Si vacancy in TiSi2 in Cmcm (the 4c Si site whose nearest neighbor is Si at 2.51 Å) was studied in RPBE + defect scattering theory (remark: not checked against measurements), where its orientationally averaged specific residual resistivity (dilute limit) equals 44.2 μΩ cm per at.%.
gaseous SnMe3(CH2SiMe3) (name: trimethyl(trimethylsilylmethyl)tin) was studied in r2SCAN-D4//ωB97X-D3(BJ) (remark: not checked against measurements), where its IE_v equals 8.56 eV and its adiabatic ionisation potential (AIP) equals 7.94 eV.
Within B2GP-PLYP-D3(BJ)//ωB97X-D3(BJ), the gas-phase dissociation Ge(O)Me → GeO + CH3 (remark: not checked against measurements) is found to have a 0 K bond dissociation energy of 0.41 eV.
Sb on the Si site in beta-silicon nitride (charge +1, atom: Si with 4 N at 1.71 to 1.75 Å, 3.0 Å from the defect) was studied in r2SCAN ΔSCF (remark: such values missed their lab check; the frozen core may make Si's shifts 10 to 20% too large), where its Si 2p binding energy shift with respect to the pristine bulk equals 0.59 eV, its initial-state Si 2p binding-energy shift with respect to the pristine crystal equals 0.60 eV and its final-state contribution to the Si 2p core-level shift relative to the perfect crystal equals -0.01 eV.
In on the W site in 2H-tungsten diselenide (with the pure elements as reservoirs) was studied in rev-vdW-DF2 with HSE06 band edges (remark: not checked against measurements), where its energy of defect formation with the Fermi level at the gap centre equals 3.87 eV and its stable charge state q at midgap EF equals -1 e.
Within a mean-field microkinetic model on rev-vdW-DF2 (worse than guessing on published processes), thermal ALD of Ru on Ru(10-15) from RuO4, then Si2H6 (doses: 10 Pa for 2 s then 100 Pa for 10 s, with 5 s purges) (remark: this model missed its lab check; every site acts as a step edge in the model; saturation is unsure, as dense layers rebuild the surface; no growth of Ru, with solid SiO2 favoured; that may be false, as this functional puts deposition too far uphill) is found to have a net Ru loading per cycle at T = 100 °C of 0.00 atoms/nm², a net Ru loading per cycle at T = 200 °C of 0.00 atoms/nm² and a net Ru loading per cycle at T = 300 °C of 0.00 atoms/nm².
Ni-doped polar orthorhombic ZrO2 (Pca2₁) with Ni on 3.12% of cation sites and charge-compensating vacancies on 1.56% of O sites (stress-free, one quasi-random Zr31NiO63 cell, uniform polarization reversal with the polar and spacer layers swapping roles) was studied in DFT (LDA) (remark: the same calculation in r2SCAN+rVV10 missed its lab check; real films switch at far lower fields), where its Ec,int from the path's maximum slope, forward direction equals 9.5 MV/cm and its intrinsic coercive field from the maximum slope of the switching path, backward equals 6.9 MV/cm.
Within HSE06 on r2SCAN geometries, a Zn atom (bonded to 4 O; 3.84 Å from the defect) at an O vacancy holding one H (charge -1; as H on metal; the missing O was bonded to 2 In and 2 Ga; nearest metals Ga at 2.0 Å, In at 2.1 Å, In at 2.2 Å, Ga at 2.2 Å and In at 3.5 Å) in amorphous indium gallium zinc oxide with an atomic ratio of In:Ga:Zn = 3:2:1 (remark: such values missed their lab check; a learned potential made the glass; metals trap two of the electrons, and in HSE06 such forms are almost never as stable as charge +1) is found to have a ⁶⁷Zn NQCC (C_Q) of 23.3 MHz.
Within rev-vdW-DF2, Rh(CH2CHCH2)(CH2CCH2)* decomposition to Rh(CH2CHCH2)* + CH2CCH2* on an Si-terminated MnP-type RhSi(011) slab with axes labelled so that b < a < c is found to have a TS Rh···C distance (bond cleavage) of 3.45 Å, a magnitude of the imaginary frequency at the transition state in the rigid-slab approximation of 147 cm-1, a net adsorbate charge at the transition state from Bader analysis of -1.79 e and a ZPE correction to the forward barrier of -0.05 eV.
Within PBEsol on HSE06 geometries, a defect pair of a F interstitial defect and O on the C site in 4H-silicon carbide (4H polytype, charge 0, spin 1/2, on the quasi-cubic site of C, about Cs symmetry, nucleus: Si with 3 C at 1.84 to 1.85 Å and 1 F at 1.98 Å, with the most spin) is found to have a net unpaired spin inside the atomic Voronoi polyhedron of 0.249 electrons.
Within rev-vdW-DF2 with spin-orbit coupling, a vdW stack of 4 MoSe2 monolayers in AbA/BcB/AbA/BaB registry (sites lettered from the bottom, anions in capitals) (remark: not checked against measurements) is found to have a zone-center VBM energy with the top-side vacuum level set to zero of -5.196 eV, a VBM weight on layer 1 from the bottom of 13 %, a VBM weight on layer 2 from the bottom of 50 %, a VBM weight on layer 3 from the bottom of 32 %, a VBM weight on layer 4 from the bottom of 5 % and a conduction band edge at a fraction 0.56 of the path from Γ to K with respect to the vacuum level above the slab of -4.284 eV.
In- and Ta-codoped o-HfO2 (Pca2₁), In at 12.5% and Ta at 12.5% of the cation sublattice (stress-free, one quasi-random Hf24In4Ta4O64 cell, uniform polarization reversal with the polar and spacer layers swapping roles) was studied in HSE06 on r2SCAN+rVV10 geometries, where its calculated VBM–CBM gap (at the transition state) equals 5.62 eV.
Within optB88-vdW//r2SCAN+rVV10, the reaction MoO2Cl2 → MoO2Cl* + Cl* at a full inhibitor layer of trimethoxy(propyl)silane (bound by Si(nPr)(OMe)3 + H* → SiC5H13O2* + CH4O; 2.5 per nm²), less one molecule per cell, on amorphous HfO2 surface with an OH density of 6.7 nm⁻² (1.19 nm² cell) (remark: not checked against measurements; one patch of a glass that a learned potential made) is found to have a reaction energy to the adsorbed products, relative to the separated reactants of -1.44 eV.
the reaction Co(EtCp)* + H* → Co* + EtCpH* on Al/Co-terminated CoAl(110) (EtCpH: 1-ethylcyclopentadiene) was studied in rev-vdW-DF2 (remark: the saddle is only one stage's, and another may be higher; DFT didn't follow the whole path), where its TS Co···C distance (bond cleavage) equals 2.60 Å, its C–H distance in the transition state, forming bond equals 1.11 Å, its magnitude of the imaginary frequency at the transition state in the rigid-slab approximation equals 89 cm-1, its net adsorbate charge at the transition state from Bader analysis equals -1.22 e and its ZPE correction to the forward barrier equals 0.06 eV.
Within optB88-vdW//r2SCAN+rVV10, the reaction Si2Cl6 → Si2Cl5* + Cl* at a full inhibitor layer of butanethiol (bound by BuSH → C4H9S* + ½ H2; 6.1 per nm²) on Cu(111) (clean surface) (1.48 nm² cell) (remark: not checked against measurements; a surface atom is drawn up, over an unknown barrier; from a constrained structure, not a true saddle; its electronic state is in doubt) is found to have a transition-state energy relative to the separated reactants of 4.19 eV, a ΔE‡ (from the adsorbed state) of 4.74 eV and a ΔE‡ shift of the TS level by the inhibitor (inhibited − uninhibited, best site on each) of 4.05 eV.
An H atom (of a hydroxyl; nearest O at 1.022 and 1.53 Å; its O has Zn at 2.04 Å (which has 4 O), In at 2.14 Å (6 O), Ga at 2.18 Å (5 O)) at interstitial H (charge +1; as a hydroxyl; nearest metals Zn at 2.4 Å, Ga at 2.5 Å, In at 2.6 Å, In at 2.7 Å and In at 2.7 Å) in amorphous indium gallium zinc oxide with an atomic ratio of In:Ga:Zn = 2:1:1 was studied in HSE06 on r2SCAN geometries (remark: such values missed their lab check, which had only other elements; a learned potential made the glass), where its ²H C_Q equals 0.142 MHz and its ηQ equals 0.06.
Ru diffusion via vacancies in vanadium aluminum carbide (V2AlC) in P6_3/mmc (on Al's site, paired with a vacancy of Al) was studied in PBEsol on r2SCAN geometries (remark: not checked against measurements), where its solute–vacancy binding energy (positive = attractive) equals -0.06 eV.
An O atom (bonded to 1 In, 1 Ga and 2 Zn; 2.78 Å from the defect) at an O vacancy (charge +2; the missing O was bonded to 1 In and 3 Zn; nearest metals In at 2.0 Å, Zn at 2.4 Å, Zn at 2.4 Å, Zn at 2.5 Å and Zn at 3.1 Å) in amorphous indium gallium zinc oxide with an atomic ratio of In:Ga:Zn = 1:1:4 was studied in DFT (r2SCAN) (remark: not checked against measurements; a learned potential made the glass; without the cell's charged background, about 0.2 eV higher per unit of positive charge; with the core hole its sign may differ), where its initial-state O 1s core-level binding energy shift relative to the O average in the defect-free film equals 0.51 eV and its initial-state O 1s core-level shift (CLS) from the same atom's binding energy in the pristine structure equals 0.35 eV.
Within DFT (PBEsol), the band of the symmetric C-H stretch of CH3 bonded to Si (one mode per cell) at the reacting site before the step SiH2CH3* → SiH* + CH4(g) (at two bonded surface atoms (Si-SiH2CH3 and Si-H)) on otherwise H-terminated Si(110) (1.3 nm² cell) is found to have an average bond length for the stretching mode of 1.103 Å.
Within B3LYP-D4/C-PCM with 12 explicit outer waters, [Cu(H2NSO3)(H2O)3] in aqueous solution (roughly tetrahedral, singlet, ligand bound by 1 amide N; ligand, in any protonation state: sulfamate) is found to have a mean bond length from Cu to the ligand's amide N of 2.025 Å, an average Cu–OH₂ bond length of 2.202 Å, a number of hydrogen bonds accepted from the solute by outer-shell water molecules of 7 and a number of H-bonds accepted from outer-shell waters of 7.
an isolated C⁰–Ga⁰ atom pair (lowest electronic state found, relative to the separate atoms) was studied in scalar-relativistic r2SCAN (remark: not checked against measurements), where its interatomic potential at 0.9 Å equals 45.91 eV, its interatomic potential at 1 Å equals 28.63 eV, its interatomic potential at 1.1 Å equals 17.16 eV, its interatomic potential at 1.2 Å equals 9.604 eV, its interatomic potential at 1.3 Å equals 4.705 eV and its interatomic potential at 1.4 Å equals 1.609 eV.
Within scalar-relativistic r2SCAN, an isolated Ni⁰–Sb⁰ atom pair (lowest electronic state found, positive if the Sb end is positive) is found to have a net electric dipole at a pair distance of 1.3 Å of 0.38 D, a net electric dipole at a pair distance of 1.4 Å of -0.12 D, a net electric dipole at a pair distance of 1.5 Å of -0.51 D, a net electric dipole at a pair distance of 1.6 Å of -0.82 D, a net electric dipole at a pair distance of 1.8 Å of -1.20 D and a net electric dipole at a pair distance of 2 Å of -1.45 D.
Within r2SCAN+rVV10, one HF molecule in organosilicate glass (SiCOH) with 25% of its bridges as Si-CH2-Si (Si32C16O48H32 model) (at one cell's lowest site, centred 2.44 Å from the nearest atom of the undisturbed glass, closest contact H to O 1.72 Å) (remark: not checked against measurements; the glass is a bond-switching model) is found to have a solution energy (relative to the free gas, negative if bound) of -0.59 eV and an E_sol(with ZPE) − E_sol(without ZPE) of 0.07 eV.
Within DFT (PBEsol), Pt5/Ag(111) (lowest form found, unreacted with the surface) (remark: the same calculation in r2SCAN+rVV10 missed its lab check; a larger cell may hold a lower, longer shape; rests on an intact structure that is metastable against reacting with the surface) is found to have a −E_form per atom of the adsorbed cluster, relative to isolated adatoms (positive = stable) of 0.87 eV, a single-atom removal energy, referenced to an isolated adatom on the surface of 1.42 eV, an E_form per atom (vs. bulk metal) of 1.29 eV and a fragmentation energy into adsorbed clusters of 3 and 2 atoms of 1.82 eV.
wurtzite-structure AlN containing 4.17 at.% boron and 4.17 at.% lanthanum relative to total cations (stress-free, one quasi-random Al44B2La2N48 cell) was studied in DFT (LDA) (remark: not checked against measurements), where its lattice parameter a equals 3.100 Å and its unit-cell parameter c equals 4.968 Å.
SiF3I on a tetragonal MoSi2(110) surface terminated by both Mo and Si atoms was studied in rev-vdW-DF2, where its shortest I–Mo bond length between adsorbate and surface equals 2.89 Å, its d(F–Si) in the adsorbate equals 1.58 Å and its d(Si–I) in the adsorbate equals 2.46 Å.
Within PBE0-D3(BJ)//ωB97X-D3(BJ), the gas-phase ion-pair formation e⁻ + MoF5(SH) → MoF5⁻ + SH⁺ + e⁻ (remark: not checked against measurements) is found to have a thermodynamic energy threshold E_thr at 0 K of 8.45 eV.
Within RPBE, NH3 on O-precovered Mo(110) (half monolayer, threefold hollows, 2×1 periodicity) (coverage 0.89 per nm², intact) is found to have a shortest bond from adsorbate N to surface Mo of 2.37 Å.
O diffusion along the Σ3(112)[1-10] symmetric tilt GB in fcc Rh was studied in DFT (r2SCAN) (remark: this method missed its lab check), where its O_i migration barrier, [1-10] direction equals 0.57 eV and its O_i migration barrier, [11-1] direction equals 1.52 eV.
The reaction Zr-O + H2 → Zr-H + H-O of one molecule with one Zr-O bond in vitreous ZrO2 (at one 2.16 Å bond picked for a low product, with the attacked Zr bonded to 6 O, and the leaving O to 3 Zr at angles of 101° and 102° to the bond) was studied in rev-vdW-DF2 on r2SCAN+rVV10 geometries (remark: barely checked against measurements; a learned potential made the glass; other bonds change too; probably about 0.2 eV too low, to judge by coupled cluster on molecules; the search is unsure in glasses with a metal; the attacked bond doesn't fully break; includes a lasting rearrangement of the glass), where its transition-state energy relative to the gas-phase molecule and pristine glass equals 1.27 eV.
single Ag atom on S-deficient freestanding monolayer 1H-MoS2, two neighbouring S atoms removed from the top surface (where it lands from below) was studied in r2SCAN+rVV10, where its Bader effective charge of Ag, positive for electron loss equals 0.54 e, its μ_Ag (Hirshfeld) equals 0.01 Bohr magnetons, its total spin moment of the cell equals 1 Bohr magnetons and its nearest-neighbor Ag–S distance equals 2.60 Å.
H_i migration in fluorite calcium fluoride (path: the lowest for long-range travel, charge -1) was studied in DFT (r2SCAN) (remark: a rival form or path lies close; not checked against measurements), where its migration volume ΔVm = ∂Em/∂P equals 4.4 Å^3, its minimum ∂Em/∂ε_biax over orientations, (001) plane, tensile strain positive equals -61 meV/%, its highest slope of migration energy vs. tensile biaxial strain in the (001) plane among hop orientations equals -22 meV/%, its lowest (signed) strain coefficient of the migration energy among orientations, under uniaxial tension along [110] equals -24 meV/% and its highest change in migration barrier per unit tensile strain over all orientations, uniaxial stress along [110] equals -1 meV/%.